DFT results

TiNaK₂OF₅ (I4mm, tetragonal) by PBEsol → mean electronic relative permittivity 2.331, long-wavelength refractive index (mean over directions) 1.527, birefringence (extraordinary less ordinary index) 0.053
Zn₄MgSeTe₄ (R3m, rhombohedral) by PBEsol (remark: doubtful) → mean electronic relative permittivity 8.161, long-wavelength refractive index (mean over directions) 2.857
AlCd₂NaSe₃S (Cm, monoclinic) by PBEsol → mean electronic relative permittivity 5.851, long-wavelength refractive index (mean over directions) 2.419
Li3SbSe2Te2 (Cmm2) by PBEsol (remark: doubtful) → mean electronic relative permittivity 4.771, long-wavelength refractive index (mean over directions) 2.184